DFT results

[r2SCAN meta-GGA] beta-BaCu4S3: volumetric mass density = 5.64 g cm⁻³, E_hull (compound itself excluded from the hull) = 9 meV per atom, crystal binding energy relative to isolated atoms = 4.10 eV/atom
[r2SCAN meta-GGA] half-Heusler TiNiPb: volumetric mass density = 9.64 g cm⁻³, E_hull (compound itself excluded from the hull) = -31 meV per atom, crystal binding energy relative to isolated atoms = 4.35 eV/atom
[r2SCAN+rVV10] TaReTe4 (space group No. 51): volumetric mass density = 9.28 g cm⁻³, crystal binding energy relative to isolated atoms = 4.64 eV/atom
[r2SCAN meta-GGA] marcasite-type RuAs2 (space group Pnnm): volumetric mass density = 8.24 g cm⁻³, E_hull (compound itself excluded from the hull) = -139 meV per atom, crystal binding energy relative to isolated atoms = 4.46 eV/atom; vs experimental value: density = 8.25 g/cm³ (marcasite, from X-ray cell)
[r2SCAN meta-GGA] La2AgIn (space group No. 123): volumetric mass density = 7.08 g cm⁻³, E_hull (compound itself excluded from the hull) = 19 meV per atom, crystal binding energy relative to isolated atoms = 3.73 eV/atom, total DOS at the Fermi energy = 0.83 per eV per atom
[r2SCAN meta-GGA] GdPt6Pb (space group No. 225): volumetric mass density = 18.40 g cm⁻³, E_hull (compound itself excluded from the hull) = 98 meV per atom, crystal binding energy relative to isolated atoms = 5.65 eV/atom, total DOS at the Fermi energy = 0.42 per eV per atom
[r2SCAN+U] ferrous chromate (space group No. 82): volumetric mass density = 2.56 g cm⁻³, E_hull (compound itself excluded from the hull) = 154 meV per atom
[r2SCAN+rVV10] LiRuIF5 (space group No. 2): volumetric mass density = 4.34 g cm⁻³, E_hull (compound itself excluded from the hull) = 50 meV per atom, crystal binding energy relative to isolated atoms = 3.80 eV/atom
[r2SCAN meta-GGA] NaMnZnSb2 (space group No. 156): volumetric mass density = 4.95 g cm⁻³, E_hull (compound itself excluded from the hull) = 55 meV per atom, crystal binding energy relative to isolated atoms = 2.46 eV/atom, total DOS at the Fermi energy = 0.26 per eV per atom
[DFT (PBE)] ordered MnTe0.75S0.25 (space group No. 160): volumetric mass density = 4.66 g cm⁻³, E_hull (compound itself excluded from the hull) = -6 meV per atom, crystal binding energy relative to isolated atoms = 3.53 eV/atom
[r2SCAN meta-GGA] MgRh2H6 (space group I4/mmm): volumetric mass density = 4.90 g cm⁻³, crystal binding energy relative to isolated atoms = 3.05 eV/atom, total DOS at the Fermi energy = 0.23 per eV per atom
[DFT (PBE)] TiTaO4 (space group No. 65): volumetric mass density = 7.08 g cm⁻³, E_hull (compound itself excluded from the hull) = 15 meV per atom, crystal binding energy relative to isolated atoms = 7.16 eV/atom, total DOS at the Fermi energy = 0.52 per eV per atom
[r2SCAN meta-GGA] Sr2MnInO5 (space group Ima2): volumetric mass density = 5.70 g cm⁻³, E_hull (compound itself excluded from the hull) = 38 meV per atom, crystal binding energy relative to isolated atoms = 5.09 eV/atom
[DFT (PBE)] titanium(IV) oxide (space group No. 87): volumetric mass density = 3.63 g cm⁻³, E_hull (compound itself excluded from the hull) = 38 meV per atom, crystal binding energy relative to isolated atoms = 6.86 eV/atom; vs experimental value: density = 3.46 g/cm³ (hollandite TiO2(H)); TiO2 (rutile, P42/mnm): cohesive energy = 6.63 eV per atom
[r2SCAN+U] Rb2Co2O5 (space group No. 15): volumetric mass density = 4.02 g cm⁻³
[r2SCAN meta-GGA] CsZrTe2 (space group P63/mmc): volumetric mass density = 5.64 g cm⁻³, E_hull (compound itself excluded from the hull) = 69 meV per atom, crystal binding energy relative to isolated atoms = 3.88 eV/atom, total DOS at the Fermi energy = 0.43 per eV per atom
[r2SCAN meta-GGA] beta-magnesium silver antimonide: volumetric mass density = 6.34 g cm⁻³, crystal binding energy relative to isolated atoms = 2.62 eV/atom, total DOS at the Fermi energy = 0.10 per eV per atom
[r2SCAN meta-GGA] TlCuO2 (space group No. 166): volumetric mass density = 8.15 g cm⁻³, crystal binding energy relative to isolated atoms = 3.57 eV/atom, total DOS at the Fermi energy = 0.265 per eV per atom
[DFT (PBEsol)] SmMnCoSi2 (space group No. 119): volumetric mass density = 7.02 g cm⁻³, total DOS at the Fermi energy = 0.83 per eV per atom
[r2SCAN meta-GGA] CaFeF5 (space group No. 15): volumetric mass density = 3.14 g cm⁻³, crystal binding energy relative to isolated atoms = 4.89 eV/atom; vs experimental value: CaFeF5 (P21/c): density = 3.22 g/cm³
[r2SCAN meta-GGA] RuBeP (space group No. 129): volumetric mass density = 6.88 g cm⁻³, crystal binding energy relative to isolated atoms = 4.73 eV/atom, total DOS at the Fermi energy = 0.46 per eV per atom
[DFT (PBE)] In2WO4 (space group No. 227): volumetric mass density = 5.85 g cm⁻³, E_hull (compound itself excluded from the hull) = 82 meV per atom, crystal binding energy relative to isolated atoms = 5.18 eV/atom
[r2SCAN meta-GGA] Li2SiTeO6 (space group No. 5): volumetric mass density = 4.35 g cm⁻³, crystal binding energy relative to isolated atoms = 4.76 eV/atom
[r2SCAN meta-GGA] Na2MgSnS4 (space group No. 121): volumetric mass density = 2.54 g cm⁻³, E_hull (compound itself excluded from the hull) = 66 meV per atom, crystal binding energy relative to isolated atoms = 3.50 eV/atom
[r2SCAN+D4] AsF3 (space group Pnma): volumetric mass density = 3.47 g cm⁻³, E_hull (compound itself excluded from the hull) = -101 meV per atom
[DFT (PBE)] molybdenum hemicarbide (space group No. 164): volumetric mass density = 8.97 g cm⁻³, E_hull (compound itself excluded from the hull) = 68 meV per atom, crystal binding energy relative to isolated atoms = 6.90 eV/atom, total DOS at the Fermi energy = 0.48 per eV per atom; vs experimental value: density = 9.06 g/cm³ (Mo2C type, hexagonal, x-ray); Mo2C (β, hexagonal, P63/mmc): cohesive energy = 7.18 eV per atom (atomization energy from thermochemical data at 298 K)
[r2SCAN meta-GGA] La2MoO6 (space group R-3): volumetric mass density = 6.10 g cm⁻³, E_hull (compound itself excluded from the hull) = 158 meV per atom, crystal binding energy relative to isolated atoms = 6.41 eV/atom
[r2SCAN+rVV10] CsICl2 (space group R-3m): volumetric mass density = 4.00 g cm⁻³, E_hull (compound itself excluded from the hull) = -52 meV per atom, crystal binding energy relative to isolated atoms = 2.60 eV/atom; vs experimental value: density = 3.86 g/cm³
[DFT (PBE)] Eu5Au11In4 (space group No. 87): volumetric mass density = 12.14 g cm⁻³, crystal binding energy relative to isolated atoms = 3.24 eV/atom, total DOS at the Fermi energy = 0.75 per eV per atom
[r2SCAN meta-GGA] TmIr4Ga2B (space group No. 10): volumetric mass density = 15.97 g cm⁻³, E_hull (compound itself excluded from the hull) = 104 meV per atom, total DOS at the Fermi energy = 0.17 per eV per atom
[r2SCAN meta-GGA] Ta3Os3BeSi2 (space group No. 189): volumetric mass density = 15.57 g cm⁻³, crystal binding energy relative to isolated atoms = 7.33 eV/atom, total DOS at the Fermi energy = 0.323 per eV per atom
[r2SCAN meta-GGA] BaAl2O(BO3)2 (space group No. 155): volumetric mass density = 3.02 g cm⁻³, E_hull (compound itself excluded from the hull) = 13 meV per atom, crystal binding energy relative to isolated atoms = 6.52 eV/atom